We ran r²SCAN+rVV10 on the etch step (*O)GeF3 + HF(g) → *OH + GeF4(g) (HF breaking the last Ge-O back bond; once the site has reacted with 2 HF; Ge in place of the reacting Si atom; the site also has a dative bond to *OH) on hydroxylated (101) face of α-cristobalite (SiO2) bearing 4.9 Q³ silanols per nm² (periodic slab with a lateral area of 1.63 nm²) (remark: the reference surface relaxed to a lower form; the saddle covers only part of the step; charges from the smooth valence density) and found that its q_Bader(reacting Ge) at the TS is 2.71 e, its q_Bader(reacting F) at the TS is -0.75 e and its q_Bader(reacting H) at the TS is 0.71 e.